[r2SCAN] tetragonal AgYF4 (P4/mmm, No. 123): onset of strong absorption (10 per μm) = 6.198 eV, reflectance at 589 nm = 5.381 %, refractive index at 589 nm = 1.604, extinction coefficient at 589 nm = 0.000, refractive index at 193 nm = 1.829, extinction coefficient at 193 nm = 0.258